{"compound": "initially bare Rh(111), after adsorbing 5.4 N per nm²", "system": "0.75 nm² cell", "method": "r2SCAN+rVV10", "remark": "r2SCAN+rVV10's magnetism here may be an artefact", "mean Bader charge before the modification (surface Rh bonded to 1 N of the added atoms) [e]": -0.05, "mean Bader charge after the modification (surface Rh bonded to 1 N of the added atoms) [e]": 0.21, "mean length of the intact back bonds to Rh before the modification (surface Rh bonded to 1 N of the added atoms) [Å]": 2.668, "mean length of the intact back bonds to Rh after the modification (surface Rh bonded to 1 N of the added atoms) [Å]": 2.692}
{"compound": "amorphous In-Zn mixed oxide with a molar In-to-Zn ratio of 1:1", "system": "O atom (neighbours Zn at 1.92 Å (which has 4 O), In at 2.10 Å (5 O), In at 2.11 Å (6 O)), defect-free, quenched sample 5, 1 eV broadening, energy scale calibrated to ZnO's measured peak", "method": "LAK with a full core hole on r2SCAN geometries", "remark": "such values missed their lab check; a learned potential made the glass", "onset of the O K-edge absorption (where the cross-section reaches 0.25 Mb) [eV]": 531.26, "centroid of the O K-edge absorption (over 528 to 548 eV) [eV]": 538.26, "peak energy of the O K-edge absorption (1st of 2 peaks) [eV]": 532.9, "peak energy of the O K-edge absorption (2nd of 2 peaks) [eV]": 537.7}
{"compound": "elementary step N2O* → N2* + O* on Cl-covered Mo(110) with 8.9 preadsorbed Cl atoms per nm²", "system": "1.12 nm² cell", "method": "r2SCAN+rVV10//rev-vdW-DF2", "remark": "the same calculation in rev-vdW-DF2 missed its lab check on clean surfaces' barriers; the barrier may be far too high, as the path may not begin at the reactant's lowest pose; the layer rearranges into a higher form than its reference, and a lower one may exist", "energy of the transition state relative to the gas-phase reactant [eV]": -0.79}
{"compound": "tausonite (O3SrTi)", "system": "Bi atom occupying a Sr lattice site", "method": "HSE06 + a hydrogenic model with r2SCAN's band mass", "remark": "spin-orbit coupling matters here, and is left out; the host's gap is unsure", "transition level above valence band (+1/0) [eV]": 3.33, "transition level below conduction band (+1/0) [eV]": 0.00}